DFT results

A V_Ge center in rutile GeO₂ in P4₂/mnm (lowest formation energy configuration for each q) was studied in HSE (remark: the same atoms are lower as another defect; a doubtful state; not checked against measurements), where its relaxation volume in charge state 0 equals 10.6 Å3.